{"formula": "β-Al₁.₂₅In₀.₂₅Ga₀.₅O₃/β-AlIn₀.₂₅Ga₀.₇₅O₃ heterojunction, pseudomorphic on β-AlIn₀.₂₅Ga₀.₇₅O₃(001)", "xc": "a dielectric-dependent hybrid + spin-orbit coupling", "remark": "this method failed a lab check: barrier for holes", "VBO (β-Al₁.₂₅In₀.₂₅Ga₀.₅O₃ relative to β-AlIn₀.₂₅Ga₀.₇₅O₃) [eV]": -0.0645}
{"formula": "P63cm GdInO3(10-10) on Fm-3m MgSe(100)", "xc": "r2SCAN+rVV10", "ideal work of separation [J/m²]": 0.812, "shortest distance across the interface [angstrom]": 1.96, "interfacial dipole shift [eV]": -1.15}
{"formula": "La₂BiO₂ (103) on top of HgCdTe₂ (100) [zincblende (110)]", "xc": "r2SCAN+rVV10", "remark": "this method failed a lab check: work of separation", "ideal work of separation [J/m²]": 0.539}
{"formula": "Pbcn CaNb2O6(100) on I-4 ZnAl2Se4(100)", "xc": "r2SCAN+rVV10", "ideal work of separation [J/m²]": 0.215, "shortest distance across the interface [angstrom]": 3.06, "interfacial dipole shift [eV]": -0.417}